Hf2RhAg3 (P4mm); r2SCAN; enthalpy of formation: -0.25 eV/atom
ordered AlAs$_{0.2}$Sb$_{0.8}$ (R3m, rhombohedral); AM05 (remark: doubtful: it includes the strain energy of another functional's geometry); enthalpy of formation: -0.15 eV/atom
Mn$_{2}$CoZn (P4mm, tetragonal), at a pressure of 2.5 GPa; HSE12s; magnetic moment per atom: 2.73 Bohr magnetons per atom
LuTaN$_{2}$ (P6$_{3}$/mmc, hexagonal); optB88-vdW; density of states within about 0.2 eV of the Fermi energy: 0.019 states/eV per atom
ordered Ba$_{0.8}$Sr$_{0.2}$O (I4/m, tetragonal); MACE-MPA-0 (machine-learned potential); enthalpy of formation: -2.63 eV/atom
ordered Rb$_{0.5}$K$_{1.5}$S (P$\bar{4}$m2, tetragonal); PBEsol; lowest optical-branch frequency at the BZ center (negative for an imaginary mode): 64.84 1/cm; mean high-frequency relative permittivity: 3.197; orientation-averaged phonon thermal conductivity at 300 K: 1.771 W m-1 K-1; lattice thermal conductivity κ$_{⊥}$ (normal to c) at 300 K: 1.849 W m-1 K-1; c-axis κ$_{lat}$ at 300 K: 1.616 W m-1 K-1; mean κ$_{lat}$ of the monoisotopic crystal at T = 300 K: 1.776 W m-1 K-1
BeZnB (F$\bar{4}$3m, cubic); r2SCAN; V/N: 10.0 Å^3/atom
TiRh$_{2}$Zn (P4/mmm, tetragonal); HSEsol; C13: 144.0 GPa; C33: 343.1 GPa; C44: 96.53 GPa; Poisson's ratio ν$_{H}$ in the Hill approximation: 0.301; polycrystalline longitudinal sound velocity: 6.033 km/s; isotropic aggregate V$_{S}$: 3.217 km/s
rubidium hydrosulfide (Cmcm, orthorhombic), -1% isotropic strain within the (001) plane; r2SCAN; strain-induced change in total energy: 0.371 meV per atom; mean in-plane normal stress in the tension-positive convention: -0.231 GPa
FrGaTe$_{2}$ (P6$_{3}$/mmc, hexagonal); HSE06; V/N: 35.0 Å^3/atom
Ti$_{2}$S (P6$_{3}$/mmc, hexagonal), constrained to the Hf$_{2}$S lattice; PBEsol+DMFT; maximum dynamically screened moment of a d shell in the paramagnetic state: 0.203 μ_B; largest instantaneous d-shell magnetic moment: 1.652 μ_B; quasiparticle mass enhancement factor m*/m$_{b}$: 1.294
Na$_{2}$SrPbI$_{6}$ (R3, rhombohedral); PBEsol+D3; C13: 17.02 GPa; C33: 23.83 GPa; C44: 6.86 GPa; Poisson's ratio ν$_{H}$ in the Hill approximation: 0.391; polycrystalline longitudinal sound velocity: 2.269 km/s; isotropic aggregate V$_{S}$: 0.961 km/s